Relaxed structures from a DFT study of a neutral N atom on Si's site in clean Si(001)-2×1, strained by +3.0% in its plane

They can include metastable forms and reference structures, such as a clean host or a free molecule. Learned potentials proposed many of the starting structures, and made any amorphous part.

A slab (H32NSi223, net moment 1 μB), relaxed in r2SCAN+rVV10 with the first 64 atoms held:
256
Lattice="15.836 0 0 0 15.836 0 0 0 30" pbc="T T F"
H 1.154 1.98 6
H 2.805 1.98 6
H 5.113 1.98 6
H 6.764 1.98 6
H 9.072 1.98 6
H 10.723 1.98 6
H 13.031 1.98 6
H 14.682 1.98 6
H 1.154 5.939 6
H 2.805 5.939 6
H 5.113 5.939 6
H 6.764 5.939 6
H 9.072 5.939 6
H 10.723 5.939 6
H 13.031 5.939 6
H 14.682 5.939 6
H 1.154 9.898 6
H 2.805 9.898 6
H 5.113 9.898 6
H 6.764 9.898 6
H 9.072 9.898 6
H 10.723 9.898 6
H 13.031 9.898 6
H 14.682 9.898 6
H 1.154 13.857 6
H 2.805 13.857 6
H 5.113 13.857 6
H 6.764 13.857 6
H 9.072 13.857 6
H 10.723 13.857 6
H 13.031 13.857 6
H 14.682 13.857 6
Si 0 1.98 6.942
Si 3.959 1.98 6.942
Si 7.918 1.98 6.942
Si 11.877 1.98 6.942
Si 0 5.939 6.942
Si 3.959 5.939 6.942
Si 7.918 5.939 6.942
Si 11.877 5.939 6.942
Si 0 9.898 6.942
Si 3.959 9.898 6.942
Si 7.918 9.898 6.942
Si 11.877 9.898 6.942
Si 0 13.857 6.942
Si 3.959 13.857 6.942
Si 7.918 13.857 6.942
Si 11.877 13.857 6.942
Si 0 0 8.273
Si 3.959 0 8.273
Si 7.918 0 8.273
Si 11.877 0 8.273
Si 0 3.959 8.273
Si 3.959 3.959 8.273
Si 7.918 3.959 8.273
Si 11.877 3.959 8.273
Si 0 7.918 8.273
Si 3.959 7.918 8.273
Si 7.918 7.918 8.273
Si 11.877 7.918 8.273
Si 0 11.877 8.273
Si 3.959 11.877 8.273
Si 7.918 11.877 8.273
Si 11.877 11.877 8.273
Si 1.978 0 9.597
Si 5.938 0 9.605
Si 9.898 0 9.597
Si 13.857 0 9.616
Si 1.979 3.96 9.596
Si 5.939 3.959 9.603
Si 9.898 3.96 9.595
Si 13.857 3.961 9.606
Si 1.979 7.918 9.595
Si 5.939 7.918 9.603
Si 9.898 7.918 9.595
Si 13.856 7.918 9.606
Si 1.979 11.876 9.596
Si 5.939 11.877 9.603
Si 9.898 11.876 9.595
Si 13.857 11.875 9.606
Si 1.978 1.982 10.92
Si 5.939 1.982 10.934
Si 9.899 1.982 10.919
Si 13.857 1.989 10.946
Si 1.978 5.94 10.92
Si 5.939 5.939 10.932
Si 9.898 5.939 10.918
Si 13.856 5.939 10.938
Si 1.978 9.896 10.92
Si 5.939 9.897 10.932
Si 9.898 9.897 10.918
Si 13.856 9.897 10.939
Si 13.857 13.847 10.946
Si 1.978 13.854 10.92
Si 5.938 13.854 10.934
Si 9.899 13.854 10.919
Si 0.014 1.99 12.266
Si 3.948 1.982 12.252
Si 7.929 1.982 12.251
Si 11.862 1.989 12.264
Si 0.01 5.941 12.259
Si 3.951 5.94 12.251
Si 7.927 5.938 12.25
Si 11.866 5.941 12.257
Si 0.01 9.895 12.259
Si 3.951 9.897 12.251
Si 7.927 9.897 12.251
Si 11.865 9.895 12.257
Si 0.014 13.846 12.266
Si 11.863 13.848 12.264
Si 3.948 13.855 12.252
Si 7.929 13.853 12.251
Si 0.013 0 13.578
Si 3.948 0 13.574
Si 7.936 0 13.572
Si 11.868 0.001 13.579
Si 0.02 3.974 13.602
Si 3.943 3.962 13.579
Si 7.928 3.962 13.58
Si 11.852 3.974 13.598
Si 0.014 7.918 13.589
Si 3.952 7.918 13.579
Si 7.933 7.917 13.576
Si 11.864 7.918 13.587
Si 0.02 11.861 13.602
Si 3.943 11.874 13.579
Si 7.928 11.873 13.58
Si 11.852 11.863 13.598
Si 1.98 0 14.926
Si 5.945 0 14.865
Si 9.902 0 14.927
Si 13.859 0 14.879
Si 5.934 3.955 14.871
Si 13.851 3.964 14.887
Si 1.99 7.918 14.938
Si 5.946 7.918 14.876
Si 9.892 7.918 14.941
Si 13.856 7.918 14.886
Si 5.934 11.88 14.87
Si 13.851 11.872 14.887
Si 1.997 3.981 14.964
Si 9.876 3.978 14.961
Si 1.998 11.855 14.964
Si 9.876 11.858 14.961
Si 5.939 1.975 16.18
Si 13.856 1.98 16.194
Si 5.938 5.934 16.184
Si 13.854 5.942 16.203
Si 5.938 9.902 16.183
Si 13.854 9.895 16.203
Si 5.939 13.86 16.18
Si 13.856 13.857 16.194
Si 1.975 1.978 16.267
Si 9.901 1.979 16.269
Si 2.007 5.977 16.317
Si 9.871 5.972 16.315
Si 2.007 9.858 16.317
Si 9.871 9.864 16.315
Si 1.975 13.857 16.266
Si 9.902 13.858 16.269
Si 3.998 1.972 17.537
Si 7.879 1.974 17.54
Si 3.998 13.863 17.537
Si 7.879 13.862 17.54
Si 11.92 1.975 17.561
Si 15.792 1.978 17.558
Si 11.909 5.938 17.569
Si 15.799 5.945 17.564
Si 4.063 5.977 17.615
Si 7.817 5.962 17.612
Si 4.064 9.859 17.615
Si 7.817 9.875 17.611
Si 11.91 9.897 17.569
Si 15.799 9.892 17.563
Si 11.92 13.86 17.561
Si 15.792 13.859 17.558
Si 4.022 3.954 18.848
Si 4.022 11.881 18.848
Si 3.984 0 18.866
Si 7.849 0 18.864
Si 11.92 0 18.894
Si 15.76 0.001 18.889
Si 7.883 3.947 18.869
Si 11.946 3.951 18.891
Si 15.802 3.96 18.878
Si 11.881 7.918 18.881
Si 15.805 7.919 18.882
Si 7.883 11.889 18.869
Si 11.946 11.885 18.891
Si 15.802 11.877 18.878
Si 7.605 7.919 19.015
Si 4.255 7.918 19.051
Si 1.953 -0.001 20.087
Si 9.872 0 20.079
Si 2.007 3.957 20.071
Si 9.914 3.953 20.098
Si 2.041 7.919 20.091
Si 9.783 7.918 20.057
Si 2.007 11.877 20.071
Si 9.914 11.88 20.098
N 5.936 7.918 20.231
Si 5.912 0 20.283
Si 5.948 4.048 20.258
Si 13.885 3.963 20.328
Si 13.838 7.918 20.329
Si 5.948 11.788 20.258
Si 13.885 11.873 20.327
Si 13.837 0 20.352
Si 1.979 5.939 21.344
Si 9.912 5.956 21.343
Si 1.978 9.897 21.345
Si 9.912 9.878 21.345
Si 1.981 1.984 21.359
Si 9.89 1.958 21.384
Si 5.935 6.226 21.422
Si 5.936 9.61 21.423
Si 1.982 13.851 21.359
Si 9.89 13.875 21.382
Si 5.893 2.024 21.634
Si 5.893 13.812 21.634
Si 13.875 1.996 21.716
Si 13.871 5.941 21.699
Si 13.871 9.895 21.699
Si 13.875 13.84 21.716
Si 3.907 5.938 22.738
Si 8 6.148 22.742
Si 7.999 9.686 22.745
Si 3.906 9.899 22.738
Si 7.962 1.971 22.828
Si 7.964 13.863 22.827
Si 0.157 1.903 22.9
Si 3.835 2.082 22.856
Si 11.75 2.095 22.893
Si 11.754 5.866 22.87
Si 0.145 6.023 22.881
Si 0.144 9.813 22.883
Si 11.754 9.972 22.871
Si 11.749 13.745 22.889
Si 3.835 13.752 22.858
Si 0.158 13.931 22.899
Si 8.835 4.046 23.436
Si 8.835 11.788 23.437
Si 2.977 -0.002 23.541
Si 1.071 3.978 23.541
Si 2.983 7.919 23.526
Si 10.845 7.919 23.536
Si 1.071 11.855 23.543
Si 11.032 0.002 23.647
Si 8.695 -0.001 23.916
Si 3.343 4.028 24.153
Si 11.046 4.003 24.195
Si 0.764 7.917 24.212
Si 8.609 7.916 24.215
Si 3.345 11.806 24.158
Si 11.045 11.836 24.193
Si 0.762 15.834 24.23

A slab (H32NSi223, net moment 1 μB), relaxed in r2SCAN+rVV10 with the first 64 atoms held:
256
Lattice="15.836 0 0 0 15.836 0 0 0 30" pbc="T T F"
H 1.154 1.98 6
H 2.805 1.98 6
H 5.113 1.98 6
H 6.764 1.98 6
H 9.072 1.98 6
H 10.723 1.98 6
H 13.031 1.98 6
H 14.682 1.98 6
H 1.154 5.939 6
H 2.805 5.939 6
H 5.113 5.939 6
H 6.764 5.939 6
H 9.072 5.939 6
H 10.723 5.939 6
H 13.031 5.939 6
H 14.682 5.939 6
H 1.154 9.898 6
H 2.805 9.898 6
H 5.113 9.898 6
H 6.764 9.898 6
H 9.072 9.898 6
H 10.723 9.898 6
H 13.031 9.898 6
H 14.682 9.898 6
H 1.154 13.857 6
H 2.805 13.857 6
H 5.113 13.857 6
H 6.764 13.857 6
H 9.072 13.857 6
H 10.723 13.857 6
H 13.031 13.857 6
H 14.682 13.857 6
Si 0 1.98 6.942
Si 3.959 1.98 6.942
Si 7.918 1.98 6.942
Si 11.877 1.98 6.942
Si 0 5.939 6.942
Si 3.959 5.939 6.942
Si 7.918 5.939 6.942
Si 11.877 5.939 6.942
Si 0 9.898 6.942
Si 3.959 9.898 6.942
Si 7.918 9.898 6.942
Si 11.877 9.898 6.942
Si 0 13.857 6.942
Si 3.959 13.857 6.942
Si 7.918 13.857 6.942
Si 11.877 13.857 6.942
Si 0 0 8.273
Si 3.959 0 8.273
Si 7.918 0 8.273
Si 11.877 0 8.273
Si 0 3.959 8.273
Si 3.959 3.959 8.273
Si 7.918 3.959 8.273
Si 11.877 3.959 8.273
Si 0 7.918 8.273
Si 3.959 7.918 8.273
Si 7.918 7.918 8.273
Si 11.877 7.918 8.273
Si 0 11.877 8.273
Si 3.959 11.877 8.273
Si 7.918 11.877 8.273
Si 11.877 11.877 8.273
Si 1.977 0.002 9.596
Si 5.938 0.002 9.604
Si 9.9 0.002 9.597
Si 13.857 0.006 9.613
Si 1.979 3.96 9.595
Si 5.938 3.959 9.602
Si 9.898 3.96 9.595
Si 13.856 3.961 9.605
Si 1.979 7.916 9.596
Si 5.938 7.916 9.603
Si 9.898 7.916 9.596
Si 13.857 7.915 9.606
Si 1.978 11.875 9.596
Si 5.938 11.876 9.603
Si 9.898 11.875 9.596
Si 13.856 11.874 9.607
Si 1.977 1.983 10.921
Si 5.938 1.983 10.935
Si 9.9 1.984 10.922
Si 13.857 1.994 10.949
Si 1.978 5.937 10.921
Si 5.938 5.937 10.933
Si 9.898 5.936 10.922
Si 13.857 5.936 10.94
Si 1.978 9.894 10.92
Si 5.938 9.895 10.932
Si 9.899 9.894 10.92
Si 13.856 9.892 10.94
Si 1.975 13.857 10.918
Si 5.939 13.857 10.931
Si 9.902 13.857 10.918
Si 13.856 13.855 10.937
Si 3.947 13.86 12.246
Si 7.931 13.86 12.245
Si 0.014 1.994 12.269
Si 3.948 1.985 12.252
Si 7.928 1.984 12.253
Si 11.863 1.995 12.27
Si 0.01 5.936 12.26
Si 3.95 5.936 12.253
Si 7.926 5.936 12.254
Si 11.867 5.936 12.261
Si 0.01 9.888 12.26
Si 3.95 9.894 12.25
Si 7.927 9.893 12.25
Si 11.867 9.889 12.261
Si 0.007 13.853 12.259
Si 11.87 13.852 12.26
Si 0.007 0.004 13.578
Si 3.944 0.003 13.572
Si 7.93 0.003 13.573
Si 11.866 0.004 13.578
Si 0.03 3.975 13.612
Si 3.949 3.961 13.587
Si 7.929 3.96 13.587
Si 11.854 3.976 13.616
Si 0.012 7.907 13.593
Si 3.946 7.914 13.579
Si 7.925 7.913 13.58
Si 11.859 7.908 13.593
Si 0.013 11.866 13.586
Si 3.945 11.879 13.567
Si 7.937 11.878 13.565
Si 11.868 11.866 13.588
Si 5.943 11.892 14.848
Si 1.975 0.007 14.924
Si 5.936 0.007 14.868
Si 9.898 0.007 14.925
Si 5.938 3.954 14.882
Si 13.864 3.959 14.9
Si 1.986 7.909 14.945
Si 5.934 7.915 14.879
Si 9.884 7.907 14.945
Si 13.852 7.902 14.891
Si 1.987 11.869 14.933
Si 9.894 11.867 14.934
Si 13.861 11.856 14.893
Si 13.853 15.833 14.88
Si 2.009 3.984 14.979
Si 9.871 3.985 14.977
Si 5.938 1.976 16.197
Si 13.86 1.971 16.206
Si 5.935 5.93 16.197
Si 13.858 5.934 16.223
Si 5.938 9.92 16.155
Si 13.854 9.869 16.216
Si 13.859 13.847 16.189
Si 5.941 13.864 16.172
Si 1.984 1.977 16.279
Si 9.895 1.98 16.276
Si 2.033 5.973 16.349
Si 9.839 5.972 16.348
Si 1.984 9.883 16.274
Si 9.889 9.88 16.276
Si 1.975 13.86 16.251
Si 9.905 13.858 16.252
Si 4.021 9.913 17.536
Si 7.852 9.907 17.54
Si 11.92 13.84 17.546
Si 15.799 13.845 17.549
Si 3.994 13.877 17.523
Si 7.888 13.876 17.526
Si 4.001 1.982 17.565
Si 7.878 1.986 17.561
Si 11.916 1.966 17.564
Si 15.801 1.959 17.57
Si 11.898 5.916 17.573
Si 15.814 5.927 17.582
Si 11.901 9.864 17.57
Si 15.808 9.868 17.569
Si 4.092 6.001 17.669
Si 7.776 6 17.667
Si 3.994 11.901 18.826
Si 7.853 11.895 18.826
Si 7.889 -0.001 18.873
Si 11.902 3.936 18.904
Si 15.776 3.935 18.896
Si 4.011 3.951 18.912
Si 7.833 3.952 18.91
Si 0.038 7.895 18.911
Si 11.858 7.878 18.895
Si 11.909 11.857 18.872
Si 15.77 11.861 18.868
Si 4.028 15.827 18.879
Si 11.953 15.813 18.875
Si 15.807 15.807 18.895
Si 7.538 8.04 18.986
Si 4.348 8.053 18.982
N 5.943 8.387 19.886
Si 1.966 3.929 20.107
Si 9.862 3.918 20.118
Si 2.165 7.894 20.106
Si 9.748 7.869 20.085
Si 1.969 11.862 20.055
Si 9.865 11.857 20.062
Si 2.01 15.811 20.106
Si 9.929 15.809 20.078
Si 5.918 11.839 20.235
Si 13.838 3.912 20.333
Si 13.864 7.869 20.309
Si 13.837 11.846 20.309
Si 5.967 15.774 20.303
Si 13.877 15.791 20.327
Si 5.92 3.831 20.357
Si 5.936 9.644 21.227
Si 9.881 9.85 21.318
Si 1.98 9.897 21.349
Si 1.987 1.95 21.397
Si 9.902 1.932 21.391
Si 2.026 5.904 21.395
Si 9.844 5.905 21.409
Si 2.007 13.81 21.374
Si 9.897 13.826 21.356
Si 5.957 13.791 21.641
Si 5.944 1.867 21.728
Si 13.86 1.921 21.706
Si 13.876 5.896 21.697
Si 13.842 9.849 21.659
Si 13.831 13.803 21.706
Si 5.934 5.587 21.917
Si 3.943 9.625 22.676
Si 7.938 9.824 22.656
Si 0.104 9.826 22.842
Si 11.737 9.819 22.831
Si 3.888 13.885 22.846
Si 3.835 1.819 22.918
Si 11.763 1.795 22.902
Si 0.126 2.009 22.894
Si 8.053 1.972 22.912
Si 0.143 5.775 22.899
Si 11.762 5.896 22.868
Si 8.026 13.707 22.852
Si 0.12 13.762 22.873
Si 11.719 13.901 22.912
Si 8.03 5.718 22.973
Si 3.835 5.931 22.955
Si 1.078 7.816 23.547
Si 3.269 11.73 23.473
Si 10.759 11.835 23.525
Si 10.895 3.842 23.617
Si 2.943 3.873 23.641
Si 8.943 15.742 23.597
Si 1.035 15.79 23.586
Si 8.689 7.844 23.662
Si 10.982 7.866 23.916
Si 0.935 11.768 23.89
Si 8.5 11.727 24.079
Si 3.313 7.889 24.224
Si 3.259 15.744 24.246
Si 8.678 3.833 24.288
Si 0.706 3.888 24.255
Si 11.166 15.769 24.296

A slab (H32NSi223, net moment 1 μB), relaxed in r2SCAN+rVV10 with the first 64 atoms held:
256
Lattice="15.836 0 0 0 15.836 0 0 0 30" pbc="T T F"
H 1.154 1.98 6
H 2.805 1.98 6
H 5.113 1.98 6
H 6.764 1.98 6
H 9.072 1.98 6
H 10.723 1.98 6
H 13.031 1.98 6
H 14.682 1.98 6
H 1.154 5.939 6
H 2.805 5.939 6
H 5.113 5.939 6
H 6.764 5.939 6
H 9.072 5.939 6
H 10.723 5.939 6
H 13.031 5.939 6
H 14.682 5.939 6
H 1.154 9.898 6
H 2.805 9.898 6
H 5.113 9.898 6
H 6.764 9.898 6
H 9.072 9.898 6
H 10.723 9.898 6
H 13.031 9.898 6
H 14.682 9.898 6
H 1.154 13.857 6
H 2.805 13.857 6
H 5.113 13.857 6
H 6.764 13.857 6
H 9.072 13.857 6
H 10.723 13.857 6
H 13.031 13.857 6
H 14.682 13.857 6
Si 0 1.98 6.942
Si 3.959 1.98 6.942
Si 7.918 1.98 6.942
Si 11.877 1.98 6.942
Si 0 5.939 6.942
Si 3.959 5.939 6.942
Si 7.918 5.939 6.942
Si 11.877 5.939 6.942
Si 0 9.898 6.942
Si 3.959 9.898 6.942
Si 7.918 9.898 6.942
Si 11.877 9.898 6.942
Si 0 13.857 6.942
Si 3.959 13.857 6.942
Si 7.918 13.857 6.942
Si 11.877 13.857 6.942
Si 0 0 8.273
Si 3.959 0 8.273
Si 7.918 0 8.273
Si 11.877 0 8.273
Si 0 3.959 8.273
Si 3.959 3.959 8.273
Si 7.918 3.959 8.273
Si 11.877 3.959 8.273
Si 0 7.918 8.273
Si 3.959 7.918 8.273
Si 7.918 7.918 8.273
Si 11.877 7.918 8.273
Si 0 11.877 8.273
Si 3.959 11.877 8.273
Si 7.918 11.877 8.273
Si 11.877 11.877 8.273
Si 1.98 0 9.611
Si 5.937 0 9.603
Si 9.898 0 9.598
Si 13.858 0 9.603
Si 1.98 3.96 9.6
Si 5.938 3.959 9.602
Si 9.897 3.958 9.595
Si 13.857 3.959 9.602
Si 1.98 7.918 9.599
Si 5.938 7.918 9.601
Si 9.898 7.918 9.595
Si 13.857 7.918 9.601
Si 1.98 11.876 9.6
Si 5.938 11.877 9.602
Si 9.897 11.877 9.595
Si 13.857 11.877 9.602
Si 1.98 1.988 10.937
Si 5.937 1.98 10.932
Si 9.897 1.981 10.922
Si 13.858 1.98 10.932
Si 1.98 5.939 10.926
Si 5.938 5.939 10.93
Si 9.897 5.938 10.918
Si 13.856 5.939 10.93
Si 1.98 9.896 10.926
Si 5.938 9.897 10.93
Si 9.897 9.898 10.917
Si 13.856 9.897 10.93
Si 1.98 13.848 10.937
Si 5.937 13.856 10.932
Si 9.897 13.855 10.922
Si 13.858 13.856 10.932
Si 7.925 5.938 12.249
Si 11.869 5.939 12.249
Si 7.925 9.897 12.249
Si 11.869 9.898 12.249
Si -0.001 1.988 12.268
Si 3.961 1.989 12.269
Si 7.922 1.98 12.252
Si 11.873 1.981 12.252
Si 0.003 5.941 12.256
Si 3.957 5.941 12.258
Si 0.003 9.895 12.256
Si 3.957 9.895 12.257
Si -0.001 13.847 12.267
Si 3.96 13.848 12.268
Si 7.922 13.856 12.252
Si 11.872 13.856 12.252
Si 0.005 0 13.583
Si 3.951 0 13.585
Si 7.924 0 13.578
Si 11.865 0.001 13.577
Si 3.966 3.975 13.602
Si 7.927 3.961 13.578
Si 11.871 3.962 13.578
Si 15.833 3.975 13.6
Si 0.002 7.918 13.584
Si 3.954 7.918 13.586
Si 7.927 7.917 13.575
Si 11.863 7.918 13.574
Si 3.966 11.861 13.601
Si 7.927 11.875 13.577
Si 11.871 11.875 13.577
Si 15.833 11.86 13.599
Si 1.977 0 14.929
Si 5.94 0 14.888
Si 9.894 0 14.924
Si 13.851 0 14.884
Si 9.899 3.949 14.914
Si 1.982 3.964 14.93
Si 5.964 3.982 14.92
Si 13.837 3.983 14.917
Si 1.977 7.918 14.924
Si 5.948 7.918 14.893
Si 9.894 7.918 14.922
Si 13.843 7.918 14.888
Si 1.982 11.872 14.929
Si 5.964 11.854 14.918
Si 9.899 11.887 14.913
Si 13.837 11.853 14.915
Si 5.942 1.983 16.206
Si 13.854 1.983 16.201
Si 9.895 5.926 16.242
Si 13.823 5.979 16.249
Si 9.896 9.91 16.242
Si 13.823 9.857 16.247
Si 5.943 13.852 16.204
Si 13.854 13.852 16.199
Si 1.979 1.983 16.262
Si 9.895 1.979 16.259
Si 1.979 5.944 16.261
Si 5.975 5.977 16.253
Si 1.98 9.892 16.26
Si 5.975 9.859 16.252
Si 1.979 13.853 16.261
Si 9.896 13.857 16.258
Si 11.908 1.981 17.548
Si 11.908 13.854 17.547
Si 3.991 1.981 17.555
Si 7.887 1.981 17.558
Si 15.802 1.982 17.555
Si 3.995 5.944 17.557
Si 15.8 5.945 17.557
Si 7.958 5.96 17.619
Si 11.839 5.959 17.609
Si 3.995 9.892 17.556
Si 7.957 9.877 17.618
Si 11.839 9.876 17.608
Si 15.799 9.892 17.555
Si 3.992 13.854 17.554
Si 7.887 13.856 17.557
Si 15.801 13.854 17.552
Si 4.009 -0.002 18.878
Si 7.895 0 18.868
Si 11.934 0 18.86
Si 3.989 3.964 18.876
Si 7.874 3.957 18.893
Si 11.894 3.957 18.879
Si 15.778 3.964 18.877
Si 4.046 7.919 18.872
Si 15.773 7.919 18.871
Si 3.99 11.872 18.875
Si 7.873 11.88 18.892
Si 11.894 11.879 18.878
Si 15.777 11.872 18.875
Si 15.812 15.834 18.876
Si 8.178 7.919 19.014
Si 11.639 7.918 19.011
N 9.903 7.919 20.021
Si 1.962 3.964 20.1
Si 9.886 4.06 20.119
Si 1.993 7.92 20.125
Si 9.885 11.772 20.117
Si 1.962 11.873 20.097
Si 1.993 15.833 20.124
Si 9.923 15.833 20.079
Si 5.959 0 20.283
Si 13.874 0 20.279
Si 5.916 3.97 20.303
Si 13.834 3.973 20.295
Si 6.048 7.918 20.275
Si 13.783 7.918 20.271
Si 5.917 11.867 20.303
Si 13.834 11.863 20.294
Si 9.918 6.253 21.142
Si 9.917 9.579 21.14
Si 9.902 2.007 21.327
Si 9.902 13.825 21.328
Si 1.99 1.996 21.388
Si 1.991 5.928 21.392
Si 1.992 9.913 21.393
Si 1.99 13.835 21.39
Si 13.838 1.978 21.642
Si 5.916 5.973 21.643
Si 13.831 5.969 21.643
Si 5.92 9.864 21.643
Si 13.828 9.867 21.641
Si 13.834 13.857 21.64
Si 5.927 1.975 21.65
Si 5.931 13.861 21.65
Si 8.053 5.998 22.717
Si 11.714 6.186 22.75
Si 11.711 9.653 22.748
Si 8.057 9.843 22.719
Si 11.748 1.916 22.826
Si 0.088 2.015 22.845
Si 8.027 2.052 22.806
Si 0.084 5.921 22.845
Si 0.08 9.909 22.844
Si 0.082 13.828 22.845
Si 8.029 13.777 22.81
Si 11.747 13.917 22.828
Si 3.854 1.873 22.875
Si 3.851 6.067 22.884
Si 3.856 9.77 22.884
Si 3.858 13.962 22.875
Si 10.91 4.062 23.308
Si 10.899 11.775 23.306
Si 1.046 0.001 23.536
Si 3.091 3.967 23.53
Si 3.108 11.869 23.538
Si 8.932 15.833 23.483
Si 1.055 7.917 23.556
Si 9.003 7.919 23.598
Si 0.825 3.968 23.929
Si 8.708 4.064 23.877
Si 8.7 11.77 23.903
Si 0.827 11.868 23.909
Si 3.258 -0.001 24.247
Si 11.137 0 24.153
Si 3.267 7.919 24.29
Si 11.249 7.919 24.352
